Computed values

At the r2SCAN molecular dynamics level, one impact of a neutral 25 eV N atom on clean m-HfO2(-111) (0° incidence, aim 0.1 Å from the highest Hf atom, line of flight 1.69 Å from O at 0 Å and 0.10 Å from Hf at −0.9 Å relative to the top, T_slab = 0 K, at F_max on the projectile) (remark: one trajectory, not a mean) shows a F_projectile of 86.7 eV/Å, a d(projectile–nearest Hf) of 1.21 angstrom, a projectile depth below the topmost host atom (negative if above) of -0.28 angstrom and a projectile kinetic energy of 0.34 eV.
At the r2SCAN on rescaled PBEsol geometries level, a free-standing (11-20) nanofilm (thickness 1.1 nm) of Co (cobalt metal) (P6_3/mmc) (9-monolayer film, J ∥ [0001], 300 K) (remark: not checked against measurements; a lower magnetic state may have been missed) shows a ballistic conductance per unit width at E − EF = -0.2 eV of 14.2 G₀/nm, a ballistic conductance per unit width at E − EF = -0.1 eV of 14.8 G₀/nm, a ballistic conductance per unit width at E − EF = +0.1 eV of 14.4 G₀/nm and a ballistic conductance per unit width at E − EF = +0.2 eV of 16.0 G₀/nm.
According to r2SCAN+rVV10, the reaction O-AlMe(OiPr)* + NH2 → O-AlMe(OCMe2)* + NH3 (hydrogen abstraction by a radical; following O-H* + AlMe2(OiPr) → O-AlMe(OiPr)* + CH4; the grafted Al is bonded to one O and one OH of the surface) on α-cristobalite SiO2(101) with 4.9 single silanols per nm² (1.63 nm² cell) (remark: not checked against measurements; depends by tenths of an eV on whether the radical is hydrogen-bonded; depends on whether the radical takes a hydrogen bond; the saddle may be that of another motion) has an Ea (from the adsorbed state) of 0.18 eV and an E(TS) − E(separated reactants) of -0.64 eV.
At the r²SCAN level, an In atom (with a share of the trapped electrons; neighbours O at 2.13, 2.19 and 2.28 Å; nearest metal Ga at 3.42 Å; 2.4 Å from the defect) at interstitial H (charge -1; as a hydroxyl; nearest metals In at 2.4 Å, Ga at 2.4 Å, Ga at 2.5 Å, Ga at 2.8 Å and Ga at 3.1 Å) in amorphous In-Ga oxide (In:Ga = 1:1) (remark: such values missed their lab check, which had only other elements; a learned potential made the glass; it may ionize in a larger cell; metals trap two of the electrons, and in HSE06 such forms are almost never as stable as charge +1) shows a C_Q(¹¹⁵In) of -299 MHz and an asymmetry parameter η of the electric field gradient tensor of 0.22.
At the r2SCAN on HSE06 geometries level, a tantalum–hydrogen defect pair (Ta_{Zr}–H_{i}) in monoclinic zirconium oxide (P2_1/c) (charge -1, spin 1/2, about C1 symmetry, nucleus: Ta with 1 H at 1.81 Å and 7 O at 2.07 to 2.32 Å, part of the defect and with the most spin) shows an integrated spin magnetization in the atom's Voronoi volume of 0.619 electrons.
At the ωB97M-V/SMD//B3LYP-D4 level, the aqueous cleavage of the Ge-Si bond of GeH(SiH3)2-SiH3 (a cluster model of SiGe) by water (helped by NH3) (3 further explicit waters, etchant at 1 mol/L, direct path with no adduct) (remark: this method missed its lab check; ωB97M-V's barriers for Ge and SiGe are far above those from measured etch rates) shows an overall free-energy barrier ΔG‡ (25 °C, largest climb from the reactants or any earlier minimum) of 178.2 kJ mol⁻¹, a per-bond log10 TST rate (rate in s⁻¹) for 1 M etchant at T = 25 °C of -18.4 and a log_10 of the second-order transition-state theory rate constant per bond in M⁻¹ s⁻¹ (25 °C, dilute limit) of -18.4.
At the r2SCAN+rVV10 level, the reaction SiH2(NEt2)2 → SiH2(NEt2)* + NEt2* (dissociative adsorption) on bare α-Al2O3(0001) (1.37 nm² cell) (remark: the saddle may be that of another motion) shows a saddle-point distance R(Si···O) of the bond formed in the reaction of 1.75 angstrom, a saddle-point distance R(N···Al) of the bond formed in the reaction of 1.81 angstrom and a TS bond length of the scissile Si-N bond of 2.97 angstrom.